Formula & Space group & Case & Method & Result \\
\hline
monoclinic NaPS2 & C2/c, #15 & lattice fixed to that of NaAsS2 & DFT (PBEsol) & average nearest-neighbor distance ⟨dNN⟩ 2.312 Å; average of the 2 shortest interatomic distances from the P site 2.138 Å \\
Sb3GaS4Te2 & Cm & on the lattice of In3GaS4Te2 & DFT (r2SCAN) & average nearest-neighbor distance ⟨dNN⟩ 2.479 Å; average of the 4 shortest interatomic distances from the Sb site 2.790 Å \\
cubic ScAgCuCd & F-43m, #216 & lattice fixed to that of ScAgCuIn & DFT (r2SCAN) & average nearest-neighbor distance ⟨dNN⟩ 2.843 Å; average of the 8 shortest interatomic distances from the Cd site 2.843 Å \\
CaPd5 & P6/mmm & on the lattice of SrPd5 & DFT (PBEsol) & average nearest-neighbor distance ⟨dNN⟩ 2.742 Å; average of the 18 shortest interatomic distances from the Ca site 3.334 Å \\